| formula | case | theory | remark | result |
|---|---|---|---|---|
| hydroxylated α-Al2O3(0001) (15.3 bridging OH/nm²) | ordered monolayer of the aminosilane C8H21NSi (O-H* + R-SiMe2(NMe2) → O-SiMe2R* + HNMe2, R = butyl), 2.04 molecules per square nanometre, with 2 in the computational cell | BEEF-vdW on rev-vdW-DF2 geometries | this kind of calculation missed its lab check; such changes were mostly too negative | ΔΦ (vacuum level shift, no band bending) 0.36 eV |
| Cu(111) (clean surface) | ordered monolayer of the amine C18H39N (R-NH2 → RNH2*, R = octadecyl), 3.64 molecules per square nanometre, with 1 in the computational cell | r²SCAN+rVV10 on rev-vdW-DF2 geometries | this kind of calculation missed its lab check; such changes were mostly too negative | coating-induced work function change -2.49 eV |